Computed values

At the PBEsol level, the band of the symmetric C-H stretch of CH3 bonded to C (one mode per cell) at the reacting site after the step O-H* + Hf(MeCp)2Me(OMe) → O-Hf(MeCp)Me(OMe)* + MeCpH on α-cristobalite SiO<sub>2</sub>(101) surface with 4.9 single silanol groups per nm² (simulation cell of 1.6 nm²) (remark: not checked against measurements; the product may have lower forms; rough, from few k-points) shows an infrared intensity (per cell, summed over both in-plane directions) of 6.5 km/mol.